{"formula": "monoclinic BiCu4S8Sb3", "sg": "Pm, No. 6", "xc": "LDA", "remark": "doubtful: it includes the strain energy of another functional's geometry", "mixing energy relative to CuBiS2 and CuSbS2 in the Pnma structure [meV/atom]": 0.964}